Computed values

Formula  Symmetry  Case  Method  Remark  Result
ordered Sn0.75Si0.25  P3m1  -  GFN1-xTB (tight binding)  -  V/N 30.7 A^3/atom
CF2Sc2  P-3m1  -  DFT (r2SCAN)  -  calculated energy band gap 1.26 eV
CsGaTe2  C2/c  -2% (010) biaxial strain  HSE06@PBE  -  calculated energy band gap 2.23 eV
CdZnFe4O8  Pmmn  -  PBE+U  -  magnetic moment 0.00 μB per atom
La6ZnSnC2  P4/mmm  -  DFT (r2SCAN)  -  mean density of states in a window of roughly ±0.2 eV centred on EF 0.828 states/eV per atom
ordered Sn0.625Ge0.375O  Imm2  -  HSE06@PBE  -  calculated minimum direct energy gap 1.093 eV
BrFHf2N2  -  freestanding sheet  DFT (PBEsol)  doubtful  E_vac − E_CBM 3.90 eV
PtS3SeSn  -  freestanding sheet, +1.5% uniaxial strain along the shortest lattice vector  DFT (PBEsol)  doubtful  VBM depth below vacuum 6.28 eV
ordered Hf0.5Ti0.5O  R-3m  under an applied pressure of 15 GPa  DFT (PBEsol)  -  mean density of states in a window of roughly ±0.2 eV centred on EF 0.567 states/eV per atom; average electron speed at the Fermi level 4.392 10⁵ m/s
beta-BW  Cmcm  -  PW91  -  mean density of states in a window of roughly ±0.2 eV centred on EF 0.401 states/eV per atom; average electron speed at the Fermi level 6.621 10⁵ m/s
GeN8Si3Sn2  Pm  +1.5% (001) biaxial strain  DFT (PBEsol)  -  V/N 12.7 A^3/atom
CrN2V  Pmm2  using the NbCrN2 cell parameters  DFT (PBEsol)  -  mean distance to the closest neighbouring atom 2.115 Å; average of the 6 shortest interatomic distances from the V site 2.117 Å